{"formula": "non-crystalline SiO2 with 4.1 surface OH groups per square nanometer", "case": "tetrakis(dimethylamido)zirconium adsorbed on a full inhibitor layer of bis(dimethylamino)dimethylsilane (bound by SiMe2(NMe2)2 + H* → SiC4H12N* + C2H7N; 2.1 per nm²), less one molecule per cell,, 1.45 nm² cell, gas at 10 Pa", "xc": "transition-state theory on ωB97M-V//r2SCAN+rVV10", "remark": "not checked against measurements; one patch of a glass that a learned potential made; the reference layer relaxed to a lower form; the slab has a lower form; with estimated vibrations", "log10 of the equilibrium fractional coverage by the intact molecule, ignoring reactions (250 °C)": -7.3}